First-principles data

When monoclinic Na2NiTiO4 (P2/m) is calculated with r2SCAN+U, the average volume per atom is 10.5 Å³/atom. When the (0001) hexagonal TiCrAs surface (P-62m) (without spin polarization) is calculated with DFT-PBEsol, the surface energy σ is 2.54 J m-2. When hexagonal V4GaGeC2 (P-6m2) is calculated with DFT-r2SCAN, the enthalpy of formation is -0.56 eV atom⁻¹. When N replacing O in tetragonal CO2 (carbon dioxide) (P42/mnm) is calculated with r2SCAN+rVV10, against HSE06's band edges (remark: relaxed again to a volume 9% smaller than its try's), the deepest defect energy level (above the VBM or below the CBM, whichever is closer) is 3.81 eV, the acceptor energy level E_A measured from the top of the valence band is 4.62 eV, the classical carrier capture barrier ΔE_b is 11.00 eV and the acceptor-related emission peak energy is 4.22 eV. When TlGe3SbTe5 (R3m) is calculated with r2SCAN+rVV10, the average volume per atom is 29.3 Å³/atom. When 2H-tantalum ditelluride is calculated with r2SCAN+rVV10 (remark: the magnetic order is undecided), the maximum local magnetic moment is 0.45 μB, the saturation magnetization is 0.00 T, the magnitude of the spin polarization at the Fermi level is 0.00 % and the ferromagnetic stabilization energy relative to the lowest competing magnetic order is 0.0 meV per magnetic atom. We ran r2SCAN+rVV10 on monoclinic InAl2N3 (Cm) and found that its crystal density is 4.87 g/cm3, its ΔE vs. competing phases is 97 meV/atom and its cohesive energy is 5.16 eV atom⁻¹. We ran DFT-HSE06 on tetragonal Mg2HgCdSe4 (I-42m) and found that its total magnetic moment per atom is 0.00 μB/atom.